compound & theory & remark & log10 of an upper bound on the high-pressure rate constant in s⁻¹ at 200 °C & log10 of an upper bound on the high-pressure rate constant in s⁻¹ at 300 °C & log10 of an upper bound on the high-pressure rate constant in s⁻¹ at 400 °C \\
\hline
gas-phase reaction InCl2(NiPr2) → InCl2 + NiPr2 & a collision-limit estimate on ωB97M-V//PBE0-D3(BJ) & not checked against measurements & -6.5 & -1.9 & 1.3 \\
gas-phase reaction SbH2(SH) → SbH2 + SH & a collision-limit estimate on ωB97M(2)//PBE0-D3(BJ) & not checked against measurements & -10.6 & -5.8 & -2.4 \\
gas-phase reaction BCl(NH2)2 → BCl(NH2) + NH2 & a collision-limit estimate on r2SCAN-D4//PBE0-D3(BJ) & not checked against measurements & -37.0 & -27.3 & -20.5 \\
gas-phase reaction AsH2(OH) → AsH2 + OH & a collision-limit estimate on PBE0-D3(BJ) & not checked against measurements & -16.9 & -10.9 & -6.7 \\